{"formula": "Ga2PAs", "sg": "Pmn21", "xc": "DFT (r2SCAN)", "shear modulus (Hill average) [GPa]": 52.96, "Young's modulus (Hill average) [GPa]": 130.4, "Poisson's ratio (Hill average)": 0.231, "Vickers hardness (empirical estimate) [GPa]": 7.997, "longitudinal speed of sound in a polycrystal [km/s]": 5.645}